We ran PET-OMat-S (machine-learned potential) on W₂MoSi₆ [I4/mmm] and found that its stiffness matrix element C44 is 168.2 GPa, its polycrystalline Poisson's ratio ν (Hill average) is 0.196, its polycrystalline longitudinal sound velocity is 7.062 km s⁻¹, its speed of sound (shear waves, polycrystal) is 4.342 km s⁻¹ and its Debye temperature (elastic) is 597.1 K.
We ran rigid-ion Morse (force field) on magnesium metasilicate [R32] and found that its stiffness matrix element C44 is 46.14 GPa, its frequency of the highest optical mode at Γ in the computed cell is 914.4 cm^-1, its polycrystalline Poisson's ratio ν (Hill average) is 0.343, its polycrystalline longitudinal sound velocity is 9.272 km s⁻¹, its speed of sound (shear waves, polycrystal) is 4.532 km s⁻¹ and its Debye temperature (elastic) is 725.8 K. Experimentally, MgSiO3 (bridgmanite, Pnma) has a longitudinal speed of sound of 10.94 km/s and a transverse speed of sound of 6.69 km/s. Experimentally, MgSiO3 (enstatite, Pbca) has a Debye temperature of 731 K (298 K, from elastic constants, from room-temperature elastic moduli). Experimentally, MgSiO3 (orthorhombic) has a Poisson's ratio of 0.216 (single crystal, 298 K, Hill average from single-crystal elastic constants, Brillouin scattering).
We ran DFT (PBE) on CdHg₄Te₅ [I-4m2] (remark: doubtful) and found that its stiffness matrix element C44 is 17.28 GPa, its polycrystalline Poisson's ratio ν (Hill average) is 0.341, its polycrystalline longitudinal sound velocity is 2.684 km s⁻¹, its speed of sound (shear waves, polycrystal) is 1.318 km s⁻¹ and its Debye temperature (elastic) is 132.5 K.
We ran MACE-MPA-0 (machine-learned potential) on LuInScAlO₆ [R3] and found that its stiffness matrix element C44 is 78.39 GPa, its frequency of the highest optical mode at Γ in the computed cell is 621.1 cm^-1, its polycrystalline Poisson's ratio ν (Hill average) is 0.297, its polycrystalline longitudinal sound velocity is 6.494 km s⁻¹, its speed of sound (shear waves, polycrystal) is 3.491 km s⁻¹ and its Debye temperature (elastic) is 510.4 K.
We ran MACE-MPA-0 (machine-learned potential) on TaNbC2 [P-6m2] and found that its stiffness matrix element C44 is 39.79 GPa.
When AlIn3Ga4As8 [P3m1] is calculated with PET-MAD-S 1.6 (machine-learned potential), the stiffness matrix element C44 is 27.99 GPa, the frequency of the highest optical mode at Γ in the computed cell is 346.1 cm^-1 and the enthalpy of mixing ΔH_mix from the P3m1 end members InGaAs₂ and AlGaAs₂ is 0.833 meV atom⁻¹.
When Sc₄O₃Se₃ [R32] is calculated with SevenNet-l3i5 (machine-learned potential), the stiffness matrix element C44 is 33.83 GPa, the frequency of the highest optical mode at Γ in the computed cell is 387.2 cm^-1, the polycrystalline Poisson's ratio ν (Hill average) is 0.377, the polycrystalline longitudinal sound velocity is 5.457 km s⁻¹, the speed of sound (shear waves, polycrystal) is 2.428 km s⁻¹ and the Debye temperature (elastic) is 314.0 K.
When Au4Ag [R-3m] is calculated with MACE-MPA-0 (machine-learned potential), the stiffness matrix element C44 is 18.63 GPa.
When VGe₂Sb [R3m] is calculated with PET-OMAD-S (machine-learned potential), the stiffness matrix element C44 is 31.19 GPa, the polycrystalline Poisson's ratio ν (Hill average) is 0.354, the polycrystalline longitudinal sound velocity is 4.012 km s⁻¹, the speed of sound (shear waves, polycrystal) is 1.908 km s⁻¹ and the Debye temperature (elastic) is 239.1 K.
When Hf5C2N3 [R-3m] is calculated with PET-OMAD-S (machine-learned potential), the stiffness matrix element C44 is 192.9 GPa, the polycrystalline Poisson's ratio ν (Hill average) is 0.227, the polycrystalline longitudinal sound velocity is 5.891 km s⁻¹, the speed of sound (shear waves, polycrystal) is 3.503 km s⁻¹ and the Debye temperature (elastic) is 508.3 K.
When CdMnTe₂ [P-3m1] is calculated with PET-OMat-S (machine-learned potential), the stiffness matrix element C44 is 6.72 GPa.
When NaPd₂O₃ [R-3m] is calculated with MACE-MPA-0 (machine-learned potential), the stiffness matrix element C44 is 4.19 GPa, the frequency of the highest optical mode at Γ in the computed cell is 469.9 cm^-1 and the polycrystalline Poisson's ratio ν (Hill average) is 0.365.
We ran PET-OMat-S (machine-learned potential) on LuCoMnSi₂ [I-4m2] and found that its stiffness matrix element C44 is 82.27 GPa.
When SnSi2Ge3 [P3m1] is calculated with DFT (PBEsol), the stiffness matrix element C44 is 39.83 GPa.
We ran DFT (PBE) on BiRuO₃ [R3c] and found that its stiffness matrix element C44 is 76.69 GPa and its polycrystalline Poisson's ratio ν (Hill average) is 0.335.
When CaSc₂CO₂ [I4/mmm] is calculated with SevenNet-0 (machine-learned potential), the stiffness matrix element C44 is 42.88 GPa.